{"compound": "TaNb2V2N5", "space_group": "R3m", "system": "P = 4 GPa", "method": "DFT-PBE", "change in volume [%]": -1.265}
{"compound": "ordered Ge0.5Si1.5C3", "space_group": "R3m", "system": "P = 1.5 GPa", "method": "rev-vdW-DF2", "change in volume [%]": -1.220}
{"compound": "Mo3Sb2", "space_group": "R-3m", "system": "at 3 GPa", "method": "DFT-r2SCAN", "change in volume [%]": -2.143}
{"compound": "Mn2NiAuSb2", "space_group": "R3m", "system": "P = 6 GPa", "method": "DFT-PBEsol", "change in volume [%]": -4.921}
{"compound": "LiAgB2Si2", "space_group": "P-3m1", "system": "P = 3 GPa", "method": "DFT-PBE", "change in volume [%]": -3.769}
{"compound": "ZnCu2SnO4", "space_group": "P4mm", "system": "at 3 GPa", "method": "rev-vdW-DF2", "change in volume [%]": -8.462}
{"compound": "K2MgCrF6", "space_group": "I4/mmm", "system": "P = 10 GPa", "method": "DFT-PBE", "change in volume [%]": -12.36}
{"compound": "LaSbSc2O6", "space_group": "R32", "system": "P = 4 GPa", "method": "DFT-r2SCAN", "change in volume [%]": -2.419}
{"compound": "delafossite PdCoO2", "space_group": "R-3m", "system": "at 3 GPa", "method": "DFT-PBE", "change in volume [%]": -1.474}
{"compound": "CoNiAl2", "space_group": "P4/mmm", "system": "P = 3 GPa", "method": "DFT-PBEsol", "change in volume [%]": -1.581}
{"compound": "W2Mo3", "space_group": "R-3m", "system": "at 10 GPa", "method": "DFT-PBEsol", "change in volume [%]": -3.359}
{"compound": "Sr6CN2Te", "space_group": "P4/mmm", "system": "P = 4 GPa", "method": "DFT-PBEsol", "change in volume [%]": -6.935}